Simulation summary

tetragonal Mg₂Nb₂Ti [I4/mmm, No. 139], in the unit cell of Mg₂Hf₂Ti by WC -> calculated electronic band gap 0.00 eV
Ba4SeTe3 [Pmmm], at 1.5 GPa by HISS+SOC -> calculated electronic band gap 2.22 eV
rhombohedral BaCaS₂ [R3̄m, No. 166] by HSE06 -> calculated electronic band gap 3.06 eV
rhombohedral In₅Ga₂P₅As₂ [R3m, No. 160], +0.75% (0001) biaxial strain by HSE06 -> calculated electronic band gap 0.88 eV
trigonal Sn₃SeS₅ [P3m1, No. 156], +1.5% (0001) biaxial strain by vdW-DF-cx -> calculated electronic band gap 0.96 eV
orthorhombic InB₃PSb₃ [Pmm2, No. 25] by HSE06 -> calculated electronic band gap 0.00 eV
tetragonal MnCo₅Ni₂ [I4/mmm, No. 139] by r²SCAN+rVV10 -> calculated electronic band gap 0.00 eV
SnSi7C8 [P-4m2] by WC -> calculated electronic band gap 0.95 eV
orthorhombic Li₆BiSb [Pmmn, No. 59], (2,2) superlattice by evGW@r²SCAN -> calculated electronic band gap 1.15 eV
rhombohedral CsAgBr₂ [R3̄m, No. 166] by HSE12s -> calculated electronic band gap 3.74 eV
trigonal Mg₂STe [P3m1, No. 156], under 2 GPa pressure by HSE06 -> calculated electronic band gap 2.45 eV
tetragonal MgZr₂Al [I4/mmm, No. 139] by rev-vdW-DF2 -> calculated electronic band gap 0.00 eV
orthorhombic CaO₃ [Aea2, No. 41], +0.5% (001) biaxial strain by PBE0 -> calculated electronic band gap 5.37 eV
rhombohedral YNiGa₂ [R3̄m, No. 166], in the unit cell of YNiSi₂ by GGA-PBEsol -> calculated electronic band gap 0.00 eV
chalcopyrite ZnSiAs₂ [I4̄2d, No. 122] by HSE06 -> calculated electronic band gap 1.80 eV; vs experiment: band gap 1.7 eV (chalcopyrite, 300 K, direct)
monoclinic Mo₃S₄SeTe [Cm, No. 8], under 6 GPa pressure by rVV10 -> calculated electronic band gap 0.51 eV